Simulation summary

Hf5Zn [P-62m]; DFT (r2SCAN); C33 194.3 GPa; C44 57.27 GPa; direction-averaged ω_p 1.613 eV; ħω_p,ab 1.433 eV; Drude plasma energy ħω_p along the c axis 1.922 eV; bulk resistivity × MFP, directional mean 50.66 10⁻¹⁶ Ω m²
HfMo3C2N2 [P3m1]; DFT-PBEsol; C33 735.9 GPa; C44 241.9 GPa; Poisson's ratio (Voigt–Reuss–Hill average) 0.233; polycrystalline longitudinal elastic wave velocity v_l 7.762 km/s; transverse acoustic velocity v_T in polycrystalline form 4.578 km/s; elastic-constant Debye temperature T_D 689.3 K
TaNbPd2 [P4/mmm]; DFT-PBEsol; C33 357.6 GPa; C44 127.2 GPa; Poisson's ratio (Voigt–Reuss–Hill average) 0.333
KH4WNS4 [I-4]; rev-vdW-DF2; C33 28.46 GPa; C44 2.37 GPa; Poisson's ratio (Voigt–Reuss–Hill average) 0.353
HfNbPd [P4/nmm]; DFT-PBEsol; C33 263.4 GPa; C44 43.66 GPa; Drude plasma energy ħω_p along the c axis 3.956 eV; bulk resistivity × MFP, directional mean 13.37 10⁻¹⁶ Ω m²; basal-plane ρλ 12.79 10⁻¹⁶ Ω m²; ρλ along the c-axis 14.70 10⁻¹⁶ Ω m²
YScCu2Ga2 [P-3m1]; hybrid DFT (HSE06); C33 154.5 GPa; C44 50.49 GPa; Poisson's ratio (Voigt–Reuss–Hill average) 0.214; polycrystalline longitudinal elastic wave velocity v_l 5.334 km/s; transverse acoustic velocity v_T in polycrystalline form 3.218 km/s; elastic-constant Debye temperature T_D 403.4 K
Tl2Ga2AlAs5 [R3m]; DFT-PBEsol; C33 114.0 GPa; C44 26.66 GPa; Poisson's ratio (Voigt–Reuss–Hill average) 0.282; polycrystalline longitudinal elastic wave velocity v_l 3.987 km/s; transverse acoustic velocity v_T in polycrystalline form 2.197 km/s; elastic-constant Debye temperature T_D 247.4 K
Pb2Cd2S3Se [R-3m]; DFT (LDA); C33 106.7 GPa; C44 41.48 GPa; Poisson's ratio (Voigt–Reuss–Hill average) 0.307; polycrystalline longitudinal elastic wave velocity v_l 3.949 km/s; transverse acoustic velocity v_T in polycrystalline form 2.084 km/s; elastic-constant Debye temperature T_D 245.8 K
Sc2AuAl3 [R-3m]; DFT-PBEsol; C33 213.1 GPa; C44 64.69 GPa; direction-averaged ω_p 4.620 eV; ħω_p,ab 4.355 eV; Drude plasma energy ħω_p along the c axis 5.108 eV; bulk resistivity × MFP, directional mean 10.40 10⁻¹⁶ Ω m²
SrTaNO2 [I4cm]; DFT-PBEsol; C33 215.4 GPa; C44 109.8 GPa; frequency of the highest optical mode at Γ in the computed cell 912.8 1/cm; Poisson's ratio (Voigt–Reuss–Hill average) 0.223; polycrystalline longitudinal elastic wave velocity v_l 6.027 km/s; transverse acoustic velocity v_T in polycrystalline form 3.600 km/s
B3N2P [I-4m2]; DFT (LDA); C33 590.1 GPa; C44 307.6 GPa; Poisson's ratio (Voigt–Reuss–Hill average) 0.139; empirical Vickers hardness estimate 40.23 GPa; polycrystalline longitudinal elastic wave velocity v_l 13.68 km/s; transverse acoustic velocity v_T in polycrystalline form 8.854 km/s
SrScPd2Al [I-4m2]; DFT-PBEsol; C33 115.6 GPa; C44 21.33 GPa; direction-averaged ω_p 3.702 eV; ħω_p,ab 3.827 eV; Drude plasma energy ħω_p along the c axis 3.440 eV; bulk resistivity × MFP, directional mean 15.82 10⁻¹⁶ Ω m²
Ti2Hf5C7 [R3m]; DFT-PBEsol; C33 175.4 GPa; C44 55.24 GPa; Poisson's ratio (Voigt–Reuss–Hill average) 0.389; polycrystalline longitudinal elastic wave velocity v_l 4.968 km/s; transverse acoustic velocity v_T in polycrystalline form 2.118 km/s; elastic-constant Debye temperature T_D 291.3 K
RbNaLi2Te2 [P4mm]; DFT-PBEsol; C33 20.15 GPa; C44 6.96 GPa; Poisson's ratio (Voigt–Reuss–Hill average) 0.275; polycrystalline longitudinal elastic wave velocity v_l 2.930 km/s; transverse acoustic velocity v_T in polycrystalline form 1.633 km/s; elastic-constant Debye temperature T_D 175.6 K
RbK4CuO2Se [P4/mmm]; DFT-PBEsol; C33 62.11 GPa; C44 7.19 GPa; Poisson's ratio (Voigt–Reuss–Hill average) 0.303; polycrystalline longitudinal elastic wave velocity v_l 3.862 km/s; transverse acoustic velocity v_T in polycrystalline form 2.054 km/s; elastic-constant Debye temperature T_D 226.7 K
KRb2CuO2 [I4/mmm]; SOGGA; C33 97.76 GPa; C44 4.73 GPa; Poisson's ratio (Voigt–Reuss–Hill average) 0.339; polycrystalline longitudinal elastic wave velocity v_l 3.578 km/s; transverse acoustic velocity v_T in polycrystalline form 1.766 km/s; elastic-constant Debye temperature T_D 207.0 K
MgPt6Si [P4/mmm]; DFT-PBEsol; C33 337.2 GPa; C44 113.0 GPa; Poisson's ratio (Voigt–Reuss–Hill average) 0.333; polycrystalline longitudinal elastic wave velocity v_l 4.530 km/s; transverse acoustic velocity v_T in polycrystalline form 2.267 km/s; elastic-constant Debye temperature T_D 309.6 K
Hf2Mo [P-3m1]; DFT-PBEsol; C33 220.1 GPa; C44 46.49 GPa; direction-averaged ω_p 4.258 eV; ħω_p,ab 4.093 eV; Drude plasma energy ħω_p along the c axis 4.569 eV; bulk resistivity × MFP, directional mean 9.793 10⁻¹⁶ Ω m²
Zn2Sc3InO8 [R-3m]; DFT-PBEsol; C33 263.1 GPa; C44 59.03 GPa; Poisson's ratio (Voigt–Reuss–Hill average) 0.307; polycrystalline longitudinal elastic wave velocity v_l 7.063 km/s; transverse acoustic velocity v_T in polycrystalline form 3.725 km/s; elastic-constant Debye temperature T_D 542.1 K
MoNiSi2 [P4/nmm]; DFT-PBEsol; C33 321.0 GPa; C44 137.1 GPa; Poisson's ratio (Voigt–Reuss–Hill average) 0.265; polycrystalline longitudinal elastic wave velocity v_l 7.317 km/s; transverse acoustic velocity v_T in polycrystalline form 4.140 km/s; elastic-constant Debye temperature T_D 585.9 K
CdSn2As2 [R-3m]; hybrid DFT (HSE06); C33 73.22 GPa; C44 13.01 GPa; Poisson's ratio (Voigt–Reuss–Hill average) 0.327; polycrystalline longitudinal elastic wave velocity v_l 3.483 km/s; transverse acoustic velocity v_T in polycrystalline form 1.764 km/s; elastic-constant Debye temperature T_D 202.4 K
NaCdAs [P-6m2]; DFT-PBEsol; C33 34.17 GPa; C44 1.25 GPa; Poisson's ratio (Voigt–Reuss–Hill average) 0.379
BaCaSb [P4/nmm]; DFT (r2SCAN); C33 53.74 GPa; C44 3.13 GPa; Poisson's ratio (Voigt–Reuss–Hill average) 0.351
Lu5C [R-3m]; DFT (r2SCAN); C33 122.3 GPa; C44 18.30 GPa; Poisson's ratio (Voigt–Reuss–Hill average) 0.265; polycrystalline longitudinal elastic wave velocity v_l 3.136 km/s; transverse acoustic velocity v_T in polycrystalline form 1.772 km/s; elastic-constant Debye temperature T_D 200.7 K